Computed values

ensemble Monte Carlo (on r2SCAN's valleys corrected by HSE06) run on monoclinic Ba₃ZnO₄ [#11], bands: hse06, direction: fastest, kelvin: 300, field: 20, length: 50 finished: peak electron drift velocity = 1.47 10⁷ cm/s, field E at which electron v_d reaches 90% of v_max = 360 kV/cm, electron peak-velocity field = 530 kV/cm, drop in electron drift velocity from its peak to its value at twice the peak field = 29 %, electron drift velocity at 20 kV/cm = 0.163 10⁷ cm/s, average energy per electron in an electric field of 20 kV/cm = 0.043 eV
ensemble Monte Carlo (on r2SCAN's valleys corrected by HSE06) run on Sr2YTaO6 [P21/c] finished: peak electron drift velocity = 1.01 10⁷ cm/s, field E at which electron v_d reaches 90% of v_max = 880 kV/cm, electron mobility parallel to the electric field (Monte Carlo) = 40 cm2/V·s, average energy per electron in an electric field of 300 kV/cm = 0.063 eV, average electron velocity over the first 50 nm at 300 kV/cm = 0.632 10⁷ cm/s, electron drift velocity at 300 kV/cm = 0.64 10⁷ cm/s
ensemble Monte Carlo (on r2SCAN's valleys corrected by HSE06, with an input set by hand) run on cubic BaSrInSbO₆ [#216], bands: hse06, direction: fastest, kelvin: 300, field: 156, length: 50, deformation: 0.5 (remark: with an input chosen by hand, with imaginary phonons left out) finished: peak electron drift velocity = 2.56 10⁷ cm/s, field E at which electron v_d reaches 90% of v_max = 280 kV/cm, electron drift velocity at 156 kV/cm = 1.38 10⁷ cm/s, average energy per electron in an electric field of 156 kV/cm = 0.072 eV, average electron velocity over the first 50 nm at 156 kV/cm = 1.31 10⁷ cm/s, electron mobility parallel to the electric field (Monte Carlo) = 130 cm2/V·s
ensemble Monte Carlo (on r2SCAN's valleys corrected by HSE06, with an input set by hand) run on pyrochlore Lu2Ti2O7 [Fd-3m], bands: hse06, direction: fastest, kelvin: 300, field: 300, length: 50, mass: 1.75 (remark: with an input chosen by hand, with imaginary phonons left out) finished: peak electron drift velocity = 0.52 10⁷ cm/s, field E at which electron v_d reaches 90% of v_max = 1600 kV/cm, drop in electron drift velocity from its peak to its value at twice the peak field = 8 %, electron drift velocity at 300 kV/cm = 0.23 10⁷ cm/s, average energy per electron in an electric field of 300 kV/cm = 0.052 eV, average electron velocity over the first 50 nm at 300 kV/cm = 0.229 10⁷ cm/s
ensemble Monte Carlo (on r2SCAN's valleys corrected by HSE06) run on orthorhombic perovskite SrSnO₃ [#62] finished: peak electron drift velocity = 2.18 10⁷ cm/s, field E at which electron v_d reaches 90% of v_max = 370 kV/cm, electron mobility parallel to the electric field (Monte Carlo) = 130 cm2/V·s, average energy per electron in an electric field of 300 kV/cm = 0.124 eV, average electron velocity over the first 50 nm at 300 kV/cm = 1.60 10⁷ cm/s, electron drift velocity at 300 kV/cm = 1.68 10⁷ cm/s
ensemble Monte Carlo (on r2SCAN's valleys corrected by HSE06) run on monoclinic Sn₂O₃ [#14], bands: hse06, direction: fastest, kelvin: 300, field: 300, length: 50 finished: peak electron drift velocity = 1.46 10⁷ cm/s, field E at which electron v_d reaches 90% of v_max = 270 kV/cm, electron drift velocity at 300 kV/cm = 1.36 10⁷ cm/s, average energy per electron in an electric field of 300 kV/cm = 0.123 eV, average electron velocity over the first 50 nm at 300 kV/cm = 1.35 10⁷ cm/s, electron mobility parallel to the electric field (Monte Carlo) = 150 cm2/V·s
ensemble Monte Carlo (on r2SCAN's valleys corrected by HSE06, with an input set by hand) run on scheelite SrWO₄ [#88], bands: hse06, direction: fastest, kelvin: 300, field: 300, length: 50, deformation: 0.5 (remark: with an input chosen by hand) finished: peak electron drift velocity = 0.47 10⁷ cm/s, field E at which electron v_d reaches 90% of v_max = 2100 kV/cm, drop in electron drift velocity from its peak to its value at twice the peak field = 9 %, electron drift velocity at 300 kV/cm = 0.11 10⁷ cm/s, average energy per electron in an electric field of 300 kV/cm = 0.046 eV, average electron velocity over the first 50 nm at 300 kV/cm = 0.106 10⁷ cm/s
ensemble Monte Carlo (on r2SCAN's valleys corrected by HSE06) run on rhombohedral MgZnO₂ [#166], bands: hse06, direction: fastest, kelvin: 300, field: 300, length: 50 (remark: still rising where the simulation ends) finished: peak electron drift velocity = 2.57 10⁷ cm/s